At the DFT-HSE06 level, the (110) face of tetragonal ULi4O5 (space group I4/m) (film thickness 14.2 Å) shows a computed bandgap energy of 4.1 eV.
At the DFT-HSE06 level, the (010) face of orthorhombic MoCrAs2 (space group Pmc21) (film thickness 12.5 Å) shows a computed bandgap energy of 0.0 eV.
According to GW (G0W0@r²SCAN), a nanosheet of triclinic Be2H3BO5 (space group P1) (thickness 1 layer) (remark: doubtful) has a computed bandgap energy of 7.0 eV.
At the SCAN+rVV10 level, tetragonal Al6IrCa (space group P4/mmm) shows a computed bandgap energy of 0.0 eV.
According to PBEsol+DMFT, the (100) face of tetragonal Ni3Mn (space group I4/mmm) (film thickness 5.3 Å) has a computed bandgap energy of 0.0 eV. Measurements on bulk Ni3Mn (ordered fcc, Pm-3m) find a band gap of 0 eV (metallic, no gap).
According to DFT-HSE06, the (110) face of tetragonal GaIr4Sc5 (space group P4/mmm) (film thickness 6.8 Å) has a computed bandgap energy of 0.0 eV.
According to DFT-PBEsol, the (111) face of cubic TaFr2Cl6 (space group Fm-3m) (film thickness 18.0 Å) has a computed bandgap energy of 0.0 eV.
At the HSEsol level, the (11-20) face of rhombohedral Ga4InN2As3 (space group R3m) (film thickness 3.7 Å) shows a computed bandgap energy of 2.5 eV.
According to vdW-DF-cx, the (010) surface of Sr2Ir2Si (space group C2/c) (9.2 Å film) has a computed bandgap energy of 0.0 eV.
At the DFT-HSE06 level, a (001)-oriented film of In2ZnSc (~7 Å thick ({0001} of the parent hexagonal lattice)) shows a computed bandgap energy of 0.0 eV.
According to DFT-r2SCAN, PtNi3Cu2Al4 (space group P3m1) has a computed bandgap energy of 0.0 eV.
According to DFT-HSE06, the (001) face of monoclinic V5Se2S2 (space group C2/m) (film thickness 19.3 Å) has a computed bandgap energy of 0.0 eV.
At the r²SCAN+SOC level, tetragonal AlRh2Mg (space group P4/mmm) shows a computed bandgap energy of 0.0 eV.
At the PBEsol+DMFT level, the (010) face of orthorhombic WNb (space group Cmmm) (film thickness 4.5 Å) shows a computed bandgap energy of 0.0 eV.
At the DFT-r2SCAN level, monoclinic Zn4Cd2S3Se3 (space group Cm) shows a computed bandgap energy of 1.6 eV.
At the r²SCAN+D3(BJ) level, monoclinic PdPt2TeSe5 (space group Cm) shows a computed bandgap energy of 0.0 eV.
According to DFT-r2SCAN, the (100) face of tetragonal CoRhScSi2 (space group I-4m2) (film thickness 7.7 Å) has a computed bandgap energy of 0.0 eV.
At the DFT-PBEsol level, the (11-20) face of trigonal Sn3Au3CuIn2 (space group P3m1) (film thickness 4.6 Å) shows a computed bandgap energy of 0.0 eV.
According to DFT-HSE06, LiMnPt2Sn2 (space group P-4m2) has a computed bandgap energy of 0.0 eV.
At the sX-LDA level, the (11-20) face of rhombohedral AlRbSbH (space group R3m) (film thickness 17.5 Å) shows a computed bandgap energy of 1.5 eV.
At the r²SCAN+rVV10 level, the (010) face of monoclinic Sn4Cu2Ni (space group C2/m) (film thickness 6.2 Å) shows a computed bandgap energy of 0.0 eV.
According to DFT-HSE06, the (001) face of orthorhombic Pt2W (space group Cmcm) (film thickness 6.8 Å) has a computed bandgap energy of 0.0 eV.
According to DFT-r2SCAN, the (10-11) face of rhombohedral In4Rh2Ir (space group R-3m) (film thickness 11.5 Å) has a computed bandgap energy of 0.0 eV.
At the HISS+SOC level, the (010) face of orthorhombic SnPb4S4Se (space group Imm2) (film thickness 5.9 Å) shows a computed bandgap energy of 1.8 eV.
According to DFT-HSE06, orthorhombic Cd6SSe5 (space group Cmmm) has a computed bandgap energy of 0.4 eV.
At the DFT-HSE06 level, the (110) face of tetragonal NiCoFe3 (space group P4mm) (film thickness 5.2 Å) shows a computed bandgap energy of 0.0 eV.
At the DFT-HSE06 level, the (100) face of monoclinic In6PSb5 (space group C2/m) (film thickness 12.9 Å) shows a computed bandgap energy of 0.0 eV.
At the DFT-HSE06 level, the (11-20) face of dhcp iron monohydride (space group P63/mmc) (film thickness 5.2 Å) shows a computed bandgap energy of 0.0 eV.
At the DFT-HSE06 level, the (110) face of cubic AgAuSb (space group F-43m) (film thickness 13.6 Å) shows a computed bandgap energy of 0.0 eV.
According to DFT-HSE06, rhombohedral ordered Cd0.8Zn0.2S0.2Se0.8 (space group R3m) has a computed bandgap energy of 1.6 eV.
According to DFT-r2SCAN, the (110) face of tetragonal ordered PbSe0.75Te0.25 (space group P4/mmm) (film thickness 15.5 Å) has a computed bandgap energy of 0.8 eV.
According to DFT-r2SCAN, monoclinic potassium nickel trichloride (space group C2/m) (remark: doubtful: the run may have ended in a false, metastable or unconverged electronic or spin state) has a computed bandgap energy of 0.3 eV.